Computed values

With LAK on r2SCAN geometries, we obtain for 4H-SiC (P63mc) with P on 1.56% of the Si sites (7.6×10²⁰ cm⁻³) (periodic array of neutral dopants, site beside 4 C (quasi-cubic), at the undoped r2SCAN lattice, site symmetry 3m, no spin-orbit coupling) (remark: the same calculation in HSE06 missed its lab check; another form is close in energy, and other methods may prefer it) a Fermi level above the valence band edge of 3.235 eV, an optical effective mass of the electrons of 0.455 m_e and a unscreened plasma energy of 1.51 eV.
With LAK on r2SCAN geometries, we obtain for P-substituted 3C-SiC (F-43m) at a doping level of 3.0×10²¹ atoms/cm³ (6.25% of C lattice positions) (regularly spaced neutral dopants, constrained to the pristine r2SCAN cell, no SO coupling) (remark: the same calculation in HSE06 missed its lab check; the Fermi level is uncertain) a Fermi level above the valence band edge of 2.672 eV.
Calculations on In-site-doped InAs (F-43m) with 5.6×10²⁰ Si atoms per cm³ (3.12% of that sublattice) (periodic dopant array, charge state q = 0, cell fixed to the undoped r2SCAN+rVV10 lattice, no SOC) with r2SCAN meta-GGA (remark: the same calculation in HSE06 missed its lab check; the Fermi level is uncertain; the sampled k-points may miss some valleys) yield a Fermi level above the valence band edge of 1.380 eV and a rise of the absorption edge of 1.364 eV.
With TASK on r2SCAN geometries, we obtain for phosphorus-doped 3C-SiC (F-43m) with [P_C] = 4.5×10²⁰ cm⁻³ (0.926% of that sublattice) (regularly spaced neutral dopants, constrained to the pristine r2SCAN cell, no SO coupling) (remark: the same calculation in HSE06 missed its lab check) a Fermi level above the valence band edge of 2.256 eV, an optical effective mass of the electrons of 0.308 m_e and a unscreened plasma energy of 1.42 eV.